DFT results

| Compound | Symmetry | Method | Atomic volume [Å³/atom] |
|---|---|---|---|
| Sr4Sb4BiP3 | I4mm | PBEsol | 29.9 |